Zr substituting for Hf (ZrHf) in o-HfO₂ (space group Pca2₁) (charge -1, spin 1/2, about C1 symmetry, nucleus: O with 2 Hf at 2.02 to 2.07 Å and 1 Zr at 2.16 Å, 2.16 Å from the atom with the most spin) was studied in r2SCAN on HSE06 geometries (remark: the electron may be partly the host's own; in a test radical the isotropic part was over 25% off the all-electron value), where its isotropic hyperfine interaction with the oxygen-17 nucleus equals 1.25 MHz and its ¹⁷O anisotropic hfi parameter (A∥ − a)/2 equals -1.65 MHz. Within r2SCAN on HSE06 geometries, a pair made of F substituting for O and Ti substituting for Hf (FO–TiHf) in ordered Hf₀.₅Zr₀.₅O₂ (space group Pc) (polar orthorhombic phase, Hf and Zr in alternate (001) planes, charge 0, spin 1/2, on the O site with 2 Hf and 1 Zr at a mean 2.11 Å, about C1 symmetry, nucleus: O with 1 Ti at 2.10 Å, 2 Zr at 2.12 to 2.25 Å and 1 Hf at 2.21 Å, 2.1 Å from the atom with the most spin) (remark: in a test radical the isotropic part was over 25% off the all-electron value) is found to have an isotropic hyperfine interaction with the oxygen-17 nucleus of 0.35 MHz and a ¹⁷O anisotropic hfi parameter (A∥ − a)/2 of -2.21 MHz. Within DD-PBE0 on HSE06 geometries, vanadium (V, which isn't a vacancy) on Zr's site in monoclinic ZrO2 (space group P21/c) (charge 0, spin 1/2, about C1 symmetry, nucleus: O with 3 Zr at 2.07 to 2.17 Å, 2.69 Å from the atom with the most spin) is found to have an isotropic hyperfine interaction with the oxygen-17 nucleus of -5.05 MHz, a ¹⁷O anisotropic hfi parameter (A∥ − a)/2 of -1.32 MHz, an oxygen-17 quadrupole coupling constant (QCC) of 1.65 MHz and a site spin magnetisation (Voronoi-cell integration) of 0.006 electrons. Tc substituting for Ti (TcTi) in antiferrodistortive SrTiO₃ (charge +2, spin 1/2, about C1 symmetry, nucleus: O with 1 Tc at 1.82 Å, 1 Ti at 2.21 Å and 2 Sr at 2.73 Å, 1.82 Å from the atom with the most spin) was studied in PBEsol on HSE06 geometries (remark: some of the distortion may be the host's own), where its isotropic hyperfine interaction with the oxygen-17 nucleus equals 1.10 MHz, its ¹⁷O anisotropic hfi parameter (A∥ − a)/2 equals -1.52 MHz, its oxygen-17 quadrupole coupling constant (QCC) equals -0.78 MHz and its site spin magnetisation (Voronoi-cell integration) equals -0.018 electrons. Within HSE06, F on O's site next to interstitial H in alpha-quartz GeO2 (space group P3121) (charge +1, spin 1/2, about C1 symmetry, nucleus: O with 1 H at 0.99 Å and 2 Ge at 1.83 to 1.94 Å, 1.94 Å from the atom with the most spin) (remark: this charge is never the stable one) is found to have an isotropic hyperfine interaction with the oxygen-17 nucleus of -163 MHz, a ¹⁷O anisotropic hfi parameter (A∥ − a)/2 of -12.4 MHz, an oxygen-17 quadrupole coupling constant (QCC) of 9.05 MHz, an asymmetry parameter η of 0.24, a site spin magnetisation (Voronoi-cell integration) of 0.087 electrons and a spin-up minus spin-down s occupation in the atom's PAW sphere of 0.018 electrons. Within r2SCAN on HSE06 geometries, Si on Ga's site next to Zn on Ga's site in β-Ga2O3 (space group C2/m) (charge +1, spin 1/2, on the Ga site with 4 O at a mean 1.84 Å and the Ga site with 4 O at a mean 1.84 Å, about C1 symmetry, nucleus: O with 3 Ga at 1.87 to 2.01 Å, 2.4 Å from the atom with the most spin) (remark: in a test radical the isotropic part was over 25% off the all-electron value) is found to have an isotropic hyperfine interaction with the oxygen-17 nucleus of -56.8 MHz and a ¹⁷O anisotropic hfi parameter (A∥ − a)/2 of -40.3 MHz. Within r2SCAN on HSE06 geometries, Cl on O's site next to Si on Al's site in α-Al2O3 (space group R-3c) (charge -1, spin 1/2, about C1 symmetry, nucleus: O with 3 Al at 1.82 to 1.88 Å and 1 Si at 2.03 Å, 2.03 Å from the atom with the most spin) (remark: in a test radical the isotropic part was over 25% off the all-electron value) is found to have an isotropic hyperfine interaction with the oxygen-17 nucleus of -46.0 MHz and a ¹⁷O anisotropic hfi parameter (A∥ − a)/2 of -8.91 MHz. A pair made of N substituting for O and P substituting for Si (NO–PSi) in zircon (ZrSiO₄) (charge +1, spin 1/2, about Cs symmetry, nucleus: O with 1 Si at 1.63 Å and 2 Zr at 2.12 to 2.32 Å, 2.82 Å from the atom with the most spin, mean of 2 alike) was studied in r2SCAN on HSE06 geometries (remark: in a test radical the isotropic part was over 25% off the all-electron value), where its isotropic hyperfine interaction with the oxygen-17 nucleus equals -8.23 MHz and its ¹⁷O anisotropic hfi parameter (A∥ − a)/2 equals -4.74 MHz. A pair made of N substituting for O and N substituting for O (NO–NO) in tetragonal rutile SnO₂ (charge +1, spin 1/2, about C1 symmetry, nucleus: O with 3 Sn at 2.06 Å, 3.73 Å from the atom with the most spin) was studied in PBEsol on HSE06 geometries (remark: this charge is never the stable one), where its isotropic hyperfine interaction with the oxygen-17 nucleus equals -9.19 MHz, its ¹⁷O anisotropic hfi parameter (A∥ − a)/2 equals -4.21 MHz, its oxygen-17 quadrupole coupling constant (QCC) equals 6.52 MHz and its site spin magnetisation (Voronoi-cell integration) equals 0.025 electrons. Mn substituting for Hf (MnHf) in zircon-type HfSiO₄ (charge +1, spin 2, about Cs symmetry, nucleus: O with 1 Si at 1.57 Å and 1 Hf at 2.07 Å, 2.74 Å from the atom with the most spin) was studied in r2SCAN on HSE06 geometries (remark: the ground state is unsure; in a test radical the isotropic part was over 25% off the all-electron value), where its isotropic hyperfine interaction with the oxygen-17 nucleus equals -7.67 MHz and its ¹⁷O anisotropic hfi parameter (A∥ − a)/2 equals -6.77 MHz. B on Mg's site next to a vacancy of O in MgO (space group Fm-3m) (charge +2, spin 1/2, about Cs symmetry, nucleus: O with 6 Mg at 2.08 to 2.13 Å, 3.67 Å from the atom with the most spin) was studied in PBEsol on HSE06 geometries, where its isotropic hyperfine interaction with the oxygen-17 nucleus equals -15.4 MHz, its ¹⁷O anisotropic hfi parameter (A∥ − a)/2 equals -2.40 MHz, its oxygen-17 quadrupole coupling constant (QCC) equals -0.60 MHz and its site spin magnetisation (Voronoi-cell integration) equals 0.017 electrons. Re substituting for Ga (ReGa) in Ga1 In1 O4 Zn1 (space group P2/m) (Ga and Zn ordered in rows, charge +1, spin 3/2, about C1 symmetry, nucleus: O with 1 Re at 1.93 Å and 2 Zn at 1.98 to 2.07 Å, 1.93 Å from the atom with the most spin) was studied in HSE06, where its isotropic hyperfine interaction with the oxygen-17 nucleus equals -9.02 MHz, its ¹⁷O anisotropic hfi parameter (A∥ − a)/2 equals 5.36 MHz, its oxygen-17 quadrupole coupling constant (QCC) equals -4.55 MHz, its asymmetry parameter η equals 0.55, its site spin magnetisation (Voronoi-cell integration) equals 0.153 electrons and its spin-up minus spin-down s occupation in the atom's PAW sphere equals 0.003 electrons. A pair made of an O interstitial and an O interstitial (Oᵢ–Oᵢ) in cubic Y₂O₃ (charge -1, spin 1/2, about C1 symmetry, nucleus: O with 1 O at 2.22 Å and 4 Y at 2.26 to 2.39 Å, part of the defect and with the most spin) was studied in HSE06 (remark: this charge is never the stable one), where its isotropic hyperfine interaction with the oxygen-17 nucleus equals -63.4 MHz, its ¹⁷O anisotropic hfi parameter (A∥ − a)/2 equals -89.5 MHz, its oxygen-17 quadrupole coupling constant (QCC) equals -10.9 MHz, its asymmetry parameter η equals 0.09, its site spin magnetisation (Voronoi-cell integration) equals 0.571 electrons and its spin-up minus spin-down s occupation in the atom's PAW sphere equals 0.012 electrons. A pair made of Mg substituting for Si and an interstitial Li atom (Mg_Si–Liᵢ) in α-quartz SiO₂ (charge +1, spin 1, about C2 symmetry, nucleus: O with 1 Si at 1.68 Å and 1 Mg at 1.96 Å, with the most spin, mean of 2 alike) was studied in DD-PBE0 on HSE06 geometries (remark: the ground state is unsure), where its isotropic hyperfine interaction with the oxygen-17 nucleus equals -27.8 MHz, its ¹⁷O anisotropic hfi parameter (A∥ − a)/2 equals -68.2 MHz, its oxygen-17 quadrupole coupling constant (QCC) equals -15.7 MHz and its site spin magnetisation (Voronoi-cell integration) equals 0.924 electrons. Within r2SCAN on HSE06 geometries, Pb substituting for Zn (PbZn) in zincite (ZnO) (charge +1, spin 1/2, about C3v symmetry, nucleus: O with 3 Zn at 2.00 to 2.01 Å and 1 Pb at 2.19 Å, 2.19 Å from the atom with the most spin, mean of 4 alike) (remark: in a test radical the isotropic part was over 25% off the all-electron value) is found to have an isotropic hyperfine interaction with the oxygen-17 nucleus of -80.6 MHz and a ¹⁷O anisotropic hfi parameter (A∥ − a)/2 of -25.5 MHz.